DFT results

r2SCAN+rVV10 predicts that a free-standing (111) film of 5 cation layers cut from non-polar orthorhombic (Pbcn) HfO2 (indexed on a 4.9 × 5.7 × 5.2 Å cell, at -1.5% biaxial strain, bare) (remark: not checked against measurements; it may have no barrier to the lower form; only metastable; the k-mesh can miss a band edge) has an electron affinity (from the bulk band edge, face with the higher vacuum level) of 2.26 eV and an electron affinity (from the bulk band edge, face with the lower vacuum level) of 2.12 eV.
DFT (r2SCAN) predicts that an In atom (bonded to 5 O at 2.04 to 2.30 Å) in amorphous indium gallium zinc oxide with an atomic ratio of In:Ga:Zn = 2:1:2 (melt-quench model no. 5, without defects) (remark: such values missed their lab check, which had only other elements; a learned potential made the glass; the sign means little, as η is near 1) has a quadrupole coupling C_Q of ¹¹⁵In of -246 MHz and a field-gradient asymmetry η of 0.93.